At the r2SCAN level, FeAl6Ge2 in P-62m (remark: without LO-TO splitting) shows a highest-frequency Γ mode without LO–TO splitting of 336 cm^-1.
According to PBEsol, hexagonal Mg6NiGa2 in P-62m, No. 189 (remark: without LO-TO splitting) has a highest-frequency Γ mode without LO–TO splitting of 266 cm^-1.